{"compound": "monoclinic PrCm5N6", "space_group": "C2/m", "method": "r2SCAN meta-GGA", "sizes of spin moments without 4f moments (with spin-orbit coupling, Cm) [μB]": 6.23, "absolute local spin moment on N with SOC included and 4f moments omitted [μB]": 0.16, "net spin magnetic moment with spin-orbit coupling, excluding 4f moments [μB per formula unit]": 33.95}
{"compound": "Cs3SmU2S6", "space_group": "C2/m", "method": "r²SCAN+rVV10", "absolute local spin moment on U with SOC included and 4f moments omitted [μB]": 2.37, "net spin magnetic moment with spin-orbit coupling, excluding 4f moments [μB per formula unit]": 5.71}
{"compound": "Sr2HoIrO6", "space_group": "C2/m", "method": "r2SCAN meta-GGA", "absolute local spin moment on Ir with SOC included and 4f moments omitted [μB]": 0.76, "net spin magnetic moment with spin-orbit coupling, excluding 4f moments [μB per formula unit]": 1.75}
{"compound": "triclinic Ho2CuS2O14Te2", "space_group": "P-1", "method": "r²SCAN+U", "absolute local spin moment on Cu with SOC included and 4f moments omitted [μB]": 0.75}
{"compound": "orthorhombic promethium neptunium nitride Pm2NpN4", "space_group": "Pbam", "method": "r2SCAN meta-GGA", "absolute local spin moment on Np with SOC included and 4f moments omitted [μB]": 0.96}
{"compound": "monoclinic lithium promethium iridium oxide LiPm2IrO6", "space_group": "P2_1/c", "method": "r2SCAN meta-GGA", "absolute local spin moment on Ir with SOC included and 4f moments omitted [μB]": 0.71}
{"compound": "orthorhombic intermetallic TbCoSn", "space_group": "Pnma", "method": "r2SCAN meta-GGA", "absolute local spin moment on Co with SOC included and 4f moments omitted [μB]": 1.64}
{"compound": "K2PmPuTe4", "space_group": "P2/m", "method": "r²SCAN+rVV10", "absolute local spin moment on Pu with SOC included and 4f moments omitted [μB]": 4.80}
{"compound": "rhombohedral rubidium samarium neptunium sulfide Rb4Sm3NpS8", "space_group": "R-3m", "method": "r²SCAN+rVV10", "absolute local spin moment on Np with SOC included and 4f moments omitted [μB]": 3.53, "net spin magnetic moment with spin-orbit coupling, excluding 4f moments [μB per formula unit]": 3.87}
{"compound": "trigonal barium terbium iridium oxide Ba3Tb2IrO9", "space_group": "P-3m1", "method": "r2SCAN meta-GGA", "absolute local spin moment on Ir with SOC included and 4f moments omitted [μB]": 1.11}
{"compound": "rhombohedral calcium holmium uranium oxide Ca2HoUO6", "space_group": "R3", "method": "r²SCAN+U", "absolute local spin moment on U with SOC included and 4f moments omitted [μB]": 0.89, "net spin magnetic moment with spin-orbit coupling, excluding 4f moments [μB per formula unit]": 0.95}
{"compound": "monoclinic cesium erbium uranium sulfide Cs2Er2US6", "space_group": "C2/m", "method": "r²SCAN+rVV10", "absolute local spin moment on U with SOC included and 4f moments omitted [μB]": 1.80}
{"compound": "monoclinic rubidium promethium protactinium selenide Rb2Pm2PaSe6", "space_group": "C2/m", "method": "r²SCAN+rVV10", "absolute local spin moment on Pa with SOC included and 4f moments omitted [μB]": 0.92, "net spin magnetic moment with spin-orbit coupling, excluding 4f moments [μB per formula unit]": 0.95}
{"compound": "rhombohedral promethium iridium oxide Pm6IrO12", "space_group": "R-3", "method": "r2SCAN meta-GGA", "absolute local spin moment on Ir with SOC included and 4f moments omitted [μB]": 1.16}
{"compound": "rhombohedral cesium dysprosium protactinium sulfide Cs3Dy3PaS8", "space_group": "R-3m", "method": "r²SCAN+rVV10", "absolute local spin moment on Pa with SOC included and 4f moments omitted [μB]": 0.88}